| Compound | Case | Method | Remark | Result |
|---|---|---|---|---|
| free-standing (110) slab of polar orthorhombic (Pca21) ZrO2 with 8 cation layers | polar axis along c, 3 H2O adsorbed on each surface per 37 Å² cell | r2SCAN+rVV10 | not checked against measurements | mean QTAIM charge of the cations in cation plane 1 from the surface (top and bottom averaged) 2.70 e; mean QTAIM charge of the cations in cation plane 2 from the surface (top and bottom averaged) 2.68 e; mean QTAIM charge of the cations in cation plane 3 from the surface (top and bottom averaged) 2.68 e; mean QTAIM charge of the cations in cation plane 4 from the surface (top and bottom averaged) 2.68 e |
| a free-standing (101) film of 4 cation layers cut from polar orthorhombic (Pmn21) HfO2 | indexed on a 3.4 × 5.1 × 3.8 Å cell, bare, faces named by its polarization as cut | r2SCAN+rVV10 | not checked against measurements; the film left that phase as it relaxed, and what it became depends on the search | average cation Bader charge in cation layer 1 (counted from the positive polar surface) 2.59 e; average cation Bader charge in cation layer 2 (counted from the positive polar surface) 2.65 e; average cation Bader charge in cation layer 3 (counted from the positive polar surface) 2.65 e; average cation Bader charge in cation layer 4 (counted from the positive polar surface) 2.59 e |